Computed values

| crystal | space group | method | remark | ΔE_f [eV atom⁻¹] |
|---|---|---|---|---|
| Ti2WNbRu4 | No. 123 | PBEsol | - | -0.32 |
| ZrWSn2Se8 | No. 12 | r2SCAN | - | -0.63 |
| BaRaPd2O6 | No. 156 | r²SCAN+D3(BJ) | - | -1.65 |
| MgTaRu2 | Fm-3m | PBEsol | - | -0.29 |
| TiTaCu2 | No. 10 | OFR2 | doubtful: it includes the strain energy of another functional's geometry | 0.20 |
| CsTlHfF6 | No. 149 | r2SCAN | - | -3.40 |
| Ru3Ir | No. 194 | MS2 | - | -0.06 |
| ZrTi2CuO | No. 140 | PBEsol | - | -1.21 |
| W3Ta | No. 166 | PBEsol | - | -0.09 |
| MgV4InN2 | No. 187 | PBEsol | - | -0.69 |
| Ba2C3 | No. 58 | PBEsol | - | -0.02 |
| TiZr2 | No. 191 | r²SCAN+D3(BJ)-ATM | - | 0.05 |
| TlPbFCl2 | No. 11 | rev-vdW-DF2 | - | -1.56 |
| In3O4I | No. 123 | LAK | doubtful: it includes the strain energy of another functional's geometry | -1.50 |
| Sn2CGe | No. 186 | LDA | - | 0.72 |
| ordered Al0.5In0.5Sc | No. 123 | LAK | doubtful: it includes the strain energy of another functional's geometry | -0.43 |